Computed values

MS-B86bl run on Au2AgZn (P4/mmm), at p = 3 GPa (remark: doubtful: the cells may differ in a second way, such as a distortion that only some of them made, so their differences needn't come from the stated change) finished: electronic density of states near the Fermi level (within about 0.2 eV) = 0.271 states/eV per atom, Fermi velocity averaged over the Fermi surface = 10.40 10⁵ m/s
r2SCAN run on SrPbSe2 (P4/mmm) finished: unit-cell parameter a = 4.403 Å, c-axis lattice parameter = 6.218 Å, mass per unit volume = 6.235 g/cc, mean nearest-neighbor separation = 3.109 Å
vdW-DF3-opt2 run on Ca3N2 (P63/mmc) finished: computed bandgap energy = 0.66 eV; vs experimental value: Ca3N2 (α, anti-bixbyite, Ia-3): band gap 1.55 eV
LDA (VWN) run on ZrMo2B2 (I4/mmm) finished: electronic density of states near the Fermi level (within about 0.2 eV) = 0.342 states/eV per atom
r²SCAN+SOC run on BeHgS2 (Pmc2_1) finished: electron effective mass m* = 0.21 mₑ
GW (G0W0 from r²SCAN) run on KLiCdSe2 (I-4m2) finished: computed smallest direct gap = 2.768 eV
r²SCAN+D3(BJ) run on MgZn2Se3 (Cm) finished: formation energy = -1.02 eV atom⁻¹
r2SCAN run on GeSi2C3 (P3m1) finished: computed bandgap energy = 1.89 eV
SCAN run on rock salt titanium(IV) carbide (Fm-3m) finished: electronic density of states near the Fermi level (within about 0.4 eV) = 0.136 states/eV per atom
r2SCAN run on MnNiCu2 (I4/mmm) finished: lowest ω_opt(Γ) (< 0 if imaginary) = 178.2 cm⁻¹
PBEsol run on nickel monogermanide (NiGe) (P4/nmm), -3% isotropic strain within the (110) plane finished: electronic density of states near the Fermi level (within about 0.2 eV) = 0.329 states/eV per atom, Fermi velocity averaged over the Fermi surface = 5.661 10⁵ m/s, strain energy per atom = 30.30 meV per atom, average in-plane stress (tensile positive) = -13.45 GPa
r2SCAN run on PtSiGe (Pmn2_1) finished: formation energy = -0.38 eV atom⁻¹
MACE-MPA-0 (machine-learned potential) run on ZnCdHfO4 (Amm2) (remark: doubtful: the cell and its end members may not have kept one structure) finished: mixing energy relative to Zn2HfO4 and Cd2HfO4 in the Cmmm structure = 35.59 meV per atom
PBEsol run on TiPtSi (P6_3mc) finished: bulk modulus B = 177 GPa
r2SCAN run on Co2Cu2Al (I4/mmm) (remark: doubtful: it relaxed to a cell whose proportions differ from the given one's by over 8%; without LO-TO splitting) finished: highest phonon wavenumber at q = 0 (without LO–TO splitting) = 360 cm⁻¹
HSE06 run on W2TaAl3 (Cmmm) finished: computed bandgap energy = 0.00 eV
HSE06 run on La3GaC (Pm-3m) finished: electronic density of states near the Fermi level (within about 0.2 eV) = 0.454 states/eV per atom, GH = 42.18 GPa, polycrystalline Young's modulus (Hill) = 102.2 GPa, C11 = 121.8 GPa, C12 = 27.73 GPa, C44 = 39.21 GPa
r²SCAN+D3(BJ)-ATM run on Rb2CdF4 (I4/mmm), +1.6% isotropic strain within the (001) plane finished: static dielectric constant = 13.2
PBEsol run on Sc2CSb (P63/mmc) finished: lowest ω_opt(Γ) (< 0 if imaginary) = 60.59 cm⁻¹
rev-vdW-DF2 run on CaPdRuSiGe (C222_1) finished: electronic density of states near the Fermi level (within about 0.4 eV) = 0.426 states/eV per atom, GH = 60.54 GPa, polycrystalline Young's modulus (Hill) = 152.9 GPa, frequency of the highest optical mode at Γ in the computed cell = 356.6 cm⁻¹, mixing energy relative to CaPdRuGe2 and CaPdRuSi2 in the I-4m2 structure = -1.295 meV per atom, Poisson's ratio νH in the Hill approximation = 0.263
PBEsol run on ScTiP2 (R-3m) finished: bulk modulus B = 125 GPa
r²SCAN+rVV10 run on RuIrNiAl3 (P4mm) finished: electronic density of states near the Fermi level (within about 0.2 eV) = 0.249 states/eV per atom, Drude ħω_p (rms average over x, y and z) = 4.679 eV, basal-plane Drude plasma energy ħω_p = 4.974 eV, Drude ħω_p (c-axis component) = 4.023 eV, mean ρ0 × λ over crystal directions = 15.41 10⁻¹⁶ Ω m², bulk resistivity × MFP, basal plane = 12.68 10⁻¹⁶ Ω m²
optB86b-vdW run on TiNb2GaC3 (R3m) finished: electronic density of states near the Fermi level (within about 0.2 eV) = 0.646 states/eV per atom
PET-OMat-S (machine-learned potential) run on GaAl4N2P3 (I-4m2), -1.2% isotropic strain within the (001) plane finished: strain energy per atom = 2.065 meV per atom, average in-plane stress (tensile positive) = -1.765 GPa